Simulation summary

Formula	Space group	System	Functional	Remark	Highest zone-center phonon frequency [cm-1]
monoclinic NiAgCu₂	P2/m, No. 10	-	GGA-PBEsol	without LO-TO splitting	272
hexagonal VCo₇	P6̄m2, No. 187	-	SevenNet-l3i5 (machine-learned potential)	without LO-TO splitting	298
MnCu3Te4	P-43m	-	GGA-PBEsol	without LO-TO splitting	229
monoclinic HgAlInS₂Te₂	C2, No. 5	-	PET-MAD-S 1.6 (machine-learned potential)	without LO-TO splitting	436
orthorhombic Mn₃Ga	Pmm2, No. 25	-	MACE-MPA-0 (machine-learned potential)	without LO-TO splitting	208
cubic MnNi₁₅	Pm3̄m, No. 221	-	SevenNet-l3i5 (machine-learned potential)	without LO-TO splitting	281
C15 LuNi₂	-	-	SevenNet-l3i5 (machine-learned potential)	without LO-TO splitting	292
CoAg3Cu4	P2/m	-	EAM (force field)	without LO-TO splitting	235
orthorhombic Zr₃Bi₂Sn	Cmcm, No. 63	-	PET-OMAD-S (machine-learned potential)	without LO-TO splitting	194
Pt3Ag7	Amm2	-	MACE-MPA-0 (machine-learned potential)	without LO-TO splitting	160
monoclinic Cd₅HgS₅Se	Cm, No. 8	-	Stillinger-Weber (force field)	without LO-TO splitting	375
triclinic C₁₄H₁₂N₂S₄	P1̄, No. 2	P = 8 GPa	r2SCAN+D3(BJ)	without LO-TO splitting	3268
Ru4ZnGa5	P4/mmm	-	GGA-PBEsol	without LO-TO splitting	239
triclinic C₁₀H₁₈Br₂N₄S₂Sn	P1̄, No. 2	P = 0.5 GPa	rVV10	without LO-TO splitting	3308
Ti5Li3	P4/mmm	-	r²SCAN	without LO-TO splitting	338
COSe	R3m	+4.5% biaxial strain in the (10-10) plane	LDA	without LO-TO splitting	1987
HfRh4Cu2Si	P4/mmm	-	HSE06	without LO-TO splitting	285
monoclinic C₂H₉N₁₁O₈	C2/c, No. 15	P = 1.5 GPa	r2SCAN+D3(BJ)	without LO-TO splitting	3618
Rh4AuMg3	P4/mmm	-	PET-OMat-S (machine-learned potential)	without LO-TO splitting	316
cubic RhPt₃	Pm3̄m, No. 221	under biaxial strain of +2.4% in the (001) plane, other dimensions fixed	PET-OMat-S (machine-learned potential)	without LO-TO splitting	173
V4MoGe3	I4/mcm	-	GGA-PBEsol	without LO-TO splitting	350
tetragonal LaYO₂Te	I4mm, No. 107	-	GGA-PBEsol	without LO-TO splitting	466
dhcp aluminum	P6₃/mmc, No. 194	biaxial ε_∥ = +0.75%, (0001) plane	PET-MAD-S 1.6 (machine-learned potential)	without LO-TO splitting	341
trigonal Mg₃Cu₂Hg₂P₄	P3̄m1, No. 164	-	PET-OMat-S (machine-learned potential)	without LO-TO splitting	256
trigonal Nb₃Mn₅Co₃Zn	P3m1, No. 156	-	PET-OMat-S (machine-learned potential)	without LO-TO splitting	345
tetragonal In₅CN₄	I4/m, No. 87	-	PET-OMAD-S (machine-learned potential)	without LO-TO splitting	494
rhombohedral PbZnSSe	R3̄m, No. 166	-	PET-MAD-S 1.6 (machine-learned potential)	without LO-TO splitting	237
triclinic NaC₉H₇O₇	P1̄, No. 2	-1.5% axial strain along [001] at fixed cross-section	r2SCAN+D3(BJ)	without LO-TO splitting	3585
HfCr2N	Cmmm	-	SevenNet-l3i5 (machine-learned potential)	without LO-TO splitting	610
orthorhombic Ta₂W₃Sn	Cmmm, No. 65	-	PET-OMat-S (machine-learned potential)	without LO-TO splitting	210
tetragonal WRu₂Ga	P4/mmm, No. 123	-	GGA-PBEsol	without LO-TO splitting	228
monoclinic MnPt₁₀	C2/m, No. 12	-	PET-OMat-S (machine-learned potential)	without LO-TO splitting	199